At the r2SCAN+rVV10 level, one triplet O2 molecule in methylated silica glass (SiCOH) with three Si atoms for every two methyl groups (simulation cell Si27C18O45H54) (at the transition state in the bottleneck of one simulation cell, centered 1.9 Å from the nearest atom of the unperturbed glass, shortest contact O···H 2.31 Å) (remark: the glass is a bond-switching model; the search can miss sites where the gas takes an electron or reacts; the gas only turns or shifts at the saddle; the top is approximate, as no saddle converged) shows a net molecular charge (Bader) of -0.02 e, a fraction of the gas-phase spin moment remaining localized on the molecule of 0.99, a bond distance within the molecule of 1.225 Å, a largest single-atom displacement of the glass network of 1.11 Å and a strain energy E_strain of the host glass of 0.18 eV.
According to HSE06 ΔSCF on r2SCAN+rVV10 geometries, a C atom (in CH3AlCl; bonded to 3 H and Al) of the adsorbed product of the step O-H* + AlMe2Cl → O-AlMeCl* + CH4 on (101) face of alpha-cristobalite SiO2 carrying 4.9 hydroxyls per square nanometre as single silanols (areal coverage of 0.61 per square nanometer) (remark: its lab check passed, but had no case like this; the product may have lower forms) has an EB(C 1s) (adsorbate-free surface E_vac = 0, calibrated to one experimental line) of 289.31 eV.
According to PBE0-D3(BJ)//ωB97X-D3(BJ), the removal of CHF2 from gaseous CHF2CF2CHF2 to leave CHF2CF2 (parent molecule: 1,1,2,2,3,3-hexafluoropropane) (remark: not checked against measurements) has a bond strength (BDE, 0 K) of 3.71 eV.
According to RPBE//rev-vdW-DF2, the reaction Ir(acac)3(g) + 5/8 chd(g) → Ir(s) + 9/8 C6H6(g) + 29/8 CH3CHO(g) + 19/8 CH2CO(g) (acac: acetylacetonate, chd: 1,3-cyclohexadiene) (remark: this method missed its lab check, putting depositions too far uphill) has a ΔEel for the reaction of 2.30 eV, a ΔrG at 200 °C, pi = 1 bar for every gas of -2.89 eV, a ΔrG at 300 °C, pi = 1 bar for every gas of -3.85 eV and a ΔrG at 400 °C, pi = 1 bar for every gas of -4.80 eV.
At the r2SCAN level, a Ga atom (neighbours O at 1.83, 1.85, 1.87 and 1.88 Å; nearest metal Ga at 3.03 Å; 4.53 Å from the defect) at an O vacancy (charge +1; the missing O was bonded to 2 Ga and 1 Zn; nearest metals Ga at 1.7 Å, Ga at 1.8 Å, Zn at 2.2 Å, Zn at 3.0 Å and Ga at 3.0 Å) in amorphous Ga-Zn mixed oxide with a molar Ga-to-Zn ratio of 2:1 (remark: not checked against measurements; a learned potential made the glass; this method's Ga and In couplings were 30 to 70% too small in two measured radicals; the isotropic part lacks core polarization; this form is never the stable one in HSE06) shows an isotropic hyperfine coupling a_iso of gallium-69 of 59.0 MHz, a ⁶⁹Ga hyperfine tensor eigenvalue closest to zero of 56.2 MHz, an intermediate-magnitude principal component of the gallium-69 hyperfine interaction of 56.6 MHz and a principal ⁶⁹Ga hyperfine coupling constant of largest magnitude of 64.1 MHz.
According to r2SCAN with HSE06 band edges, interstitial Si in ZrO2 (space group Pca21) (remark: a lower state may be missing; an unsure finite-size correction; the host's gap may be too narrow) has an ε(+4/+2) − Ev of 3.88 eV and an Ec − ε(+4/+2) of 1.62 eV.
According to LAK on r2SCAN geometries, a Zn atom (bonded to 4 O; 2.45 Å from the defect) at interstitial H (charge +1; as a hydroxyl; nearest metals Zn at 2.4 Å, Zn at 2.4 Å, In at 2.6 Å, Zn at 2.8 Å and Zn at 2.9 Å) in non-crystalline In–Ga–Zn oxide with [In]:[Ga]:[Zn] = 3:1:1 (remark: such values missed their lab check; a learned potential made the glass) has a ⁶⁷Zn quadrupolar coupling constant C_Q of 25.3 MHz.
According to LAK on r2SCAN geometries, a Ga atom (bonded to 5 O; to 4 O without the defect; 3.51 Å from the defect) at an O vacancy (charge +2; the missing O was bonded to 3 Ga; nearest metals Ga at 1.7 Å, Ga at 1.9 Å, Zn at 3.1 Å, Zn at 3.3 Å and Ga at 3.4 Å) in amorphous In-Ga-Zn oxide (In:Ga:Zn = 1:3:2) (remark: such values missed their lab check; a learned potential made the glass; includes a lasting rearrangement of the glass) has a NQCC C_Q for Ga-71 of -12.0 MHz.
According to r2SCAN+rVV10//rev-vdW-DF2, the reaction CN* → C* + N* on N-terminated ε-TaN(10-11) (remark: the same calculation in rev-vdW-DF2 missed its lab check) has an Ea from the adsorbed reactant of 2.27 eV.
At the B2GP-PLYP-D3(BJ)//ωB97X-D3(BJ) level, the gas-phase dissociation c-C4F6 → C4F5 (SMILES F[C]1C(F)=C(F)C1(F)F) + F (parent molecule: hexafluorocyclobutene) (remark: not checked against measurements) shows a bond strength (BDE, 0 K) of 4.91 eV.
According to HSE06 (partly with r2SCAN force constants) + T-matrix and Boltzmann transport, Se on C's site in 4H-SiC (space group P63mc) (4H polytype, hexagonal (h) C site, neutral, 1e20 defects/cm³, averaged over directions) (remark: the same calculation in r2SCAN missed its lab check; from a small supercell, whose images affect the defect strongly) has a loss of lattice thermal conductivity (LTC) at 300 K of 63 % and a defect contribution to the thermal resistivity at 300 K of 3.6 m K/kW.
According to PBE0-D3(BJ)//ωB97X-D3(BJ), gaseous FeCp⁻ (quintet, anion of: (cyclopentadienyl)iron) (remark: the triplet is spin-contaminated, so the true gap may differ much) has an electronic energy of the triplet state with respect to the quintet state of 0.53 eV.
According to optB88-vdW//rev-vdW-DF2, SiH2N(CH3)2* → N(CH3)2* + SiH2* on Co/Si-terminated CoSi(100) (remark: the same calculation in rev-vdW-DF2 missed its lab check; further bonds break past the saddle) has an Ea from the adsorbed reactant of 1.30 eV.
According to r2SCAN + transition-state theory with r2SCAN vibrations, an adsorbed Al atom on the mixed Al/Au termination of P21/m AuAl(10-1) (ideal cleavage, energetically preferred termination, indexed in the cell with β = 92°) (remark: this method missed its lab check on pure metals' adatoms; may depend on the cell's size; this ideal face wouldn't be stable in equilibrium) has a log10 of the [010]-direction defect diffusion coefficient in cm²/s at 300 °C of -3.7.
According to HSE06 on r2SCAN geometries, the 91 O atoms in non-crystalline In–Ga–Zn oxide with [In]:[Ga]:[Zn] = 2:1:2 (defect-free, melt-quenched sample 4) (remark: such values missed their lab check; a learned potential made the glass) has an average absolute nuclear quadrupole coupling constant C_Q of ¹⁷O across all sites of 3.53 MHz, a mean oxygen-17 quadrupolar coupling magnitude C_Q for the 33 atoms with 3 metal nearest neighbours of 4.94 MHz and a mean oxygen-17 quadrupolar coupling magnitude C_Q for the 57 atoms with 4 metal nearest neighbours of 2.75 MHz.
At the PBEsol (partly with r2SCAN force constants) + T-matrix and Boltzmann transport level, Er on Ga's site in zinc-blende GaAs (space group F-43m) (neutral, 1e20 defects/cm³) (remark: the same calculation in r2SCAN missed its lab check; from a small supercell, whose images affect the defect strongly) shows a lattice thermal conductivity κL at 200 K of 23.1 W/m-K, a lattice thermal conductivity κL at 400 K of 13.3 W/m-K and a lattice thermal conductivity κL at 600 K of 9.44 W/m-K.